DFT results

compound, space group, case, theory, remark, result
CH3 adsorbed on Mo(321), -, -, RPBE//rev-vdW-DF2, the same calculation in rev-vdW-DF2 missed its lab check on binding energies, "G_ads (harmonic), 10 Pa, 200 °C -1.15 eV; G_ads (harmonic), 10 Pa, 300 °C -0.91 eV; G_ads (harmonic), 10 Pa, 400 °C -0.68 eV"
gas-phase dissociative electron attachment e⁻ + InMeEt → InEt + CH3⁻, -, -, PBE0-D3(BJ)//ωB97X-D3(BJ), not checked against measurements, 0 K thermochemical limit for the reaction 1.25 eV
an O vacancy with added Cl near the interface of amorphous Al2O3 on bixbyite In2O3(001), -, 2.4 Å into the bixbyite In2O3 from interface 1, HSE06, one site in one model, "spin-only total magnetic moment of the supercell, charge state +1 0.00 μ_B; d(Cl–In), shortest bond of the Cl atom, q = +1 2.427 angstrom; intrinsic atomic orbital (IAO) partial charge of Cl in charge state +1 -0.09 e"
cuprite Cu2O, -, "Zn(Cu), global-minimum configuration found for each charge state", DD-r2SCAN, not checked against measurements, "P_min (q = +1, EF at VBM), lowest principal value of the elastic dipole tensor Pij (P > 0 for expansion) 1.6 eV; middle eigenvalue of the elastic dipole tensor, charge state +1, EF at the valence band maximum (positive for lattice expansion) 1.6 eV; maximum eigenvalue of the elastic dipole tensor Pij for q = +1 and EF = E_VBM (positive = expansive) 3.1 eV"
HfZrO4, P21, "La on Hf's site, an ordered alloy", r2SCAN with HSE06 band edges, a further charge may be stable; this method missed its lab check, maximum stable charge state 1 e; lowest stable defect charge state -1 e
fluorine-passivated Si(100)-2×1 surface with a single F on every dimer atom, -, "N atom (bonded to 2 C and Si, and to Si of the surface) of intact adsorbed SiMe3(NMe2), coverage 0.85 × 10¹⁴ cm⁻²", r2SCAN ΔSCF on r2SCAN+rVV10 geometries, "its lab check passed, but had no case like this", "N 1s core-level binding energy (CLBE, from the surface's pre-adsorption vacuum level, aligned to one measured peak) 406.16 eV"
"hydroxylated α-cristobalite SiO2(101) (single silanols, 4.9 OH/nm²)", -, "band of the O-H stretch of OH bonded to Si (the lower in wavenumber of 2 such; one mode per cell) at the reacting site after the step Hf-O-H* + HfCl4 → Hf-O-HfCl3* + HCl (earlier: HfCl4 binds at O-H and loses Cl as HCl, then H2O replaces the grafted group's Cl with OH, releasing HCl (three times)), slab model with a cell area of 1.6 nm²", rev-vdW-DF2, the product may have lower forms, mean length of the bonds involved in the stretch 0.978 angstrom
non-crystalline InGaZnO4 carrying 6.9 OH per nm² of surface, -, "surface O atom (bonded to H and Ga, and to In of the adsorbate; donating an H bond to O; 1.9 Å below the adsorbate-free surface's top heavy atom; one of 2 alike) beside intact adsorbed InCl3, coverage 0.86 × 10¹⁴ cm⁻²", r2SCAN ΔSCF on r2SCAN+rVV10 geometries, "its lab check passed, but had no case like this; one small patch, and a learned potential made the glass; the surface is metastable, as it has a lower form; partly dissociated, with a bond stretched by over 18%; a bond of the surface opens", "O 1s core-level binding energy (CLBE, from the surface's pre-adsorption vacuum level, aligned to one measured peak) 535.76 eV; EB(O 1s) − EB(substrate O 1s) 1.21 eV; initial-state contribution to the O 1s core-level shift relative to the substrate peak 0.46 eV; final-state contribution to the O 1s core-level shift relative to the substrate peak 0.75 eV"